First-principles data

- ThFr3F7 [Cm]: r2SCAN V/N 26 Å^3/atom
- C12H11BrO4S [P-1]: r2SCAN+rVV10 electric field gradient V_zz at S -20.1 ×10²¹ V/m², asymmetry parameter of the electric field gradient at S 0.23, absolute value of the nuclear quadrupole coupling constant of sulfur 33.8 MHz, highest NQR transition frequency for S 17.0 MHz, electric field gradient V_zz at Br 73.1 ×10²¹ V/m², asymmetry parameter of the electric field gradient at Br 0.08
- SnAl2Y5 [I4/mcm]: r2SCAN electronic density of states at the Fermi level N(E_F) 0.62 per eV per atom
- Sr2Rh2Cu [Immm]: r2SCAN (remark: metallic, and in good metals electrons carry most of the heat) Pugh's ratio B/G 2.37, longitudinal elastic wave velocity (v_l) 4.06 km s⁻¹, transverse sound velocity 2.11 km s⁻¹, average sound velocity 2.36 km s⁻¹, Debye characteristic temperature 250 K, minimum lattice thermal conductivity κ_min 0.58 W/m-K
- Ga3La3Si [Imm2]: r2SCAN bulk modulus K 60 GPa
- MgBiSr2O6 [P2_1/c]: r2SCAN average net Bader charge per Sr atom 1.63 e, average net Bader charge per Bi atom 2.60 e, average net Bader charge per Mg atom 1.77 e, average net Bader charge per O atom -1.27 e
- HfFePtAl [F-43m]: r2SCAN magnetic moment per atom 0.0 Bohr magnetons per atom
- TlCeI4 [C2/m]: r2SCAN+rVV10 on-site magnetic moment m_Ce 1.03 μ_B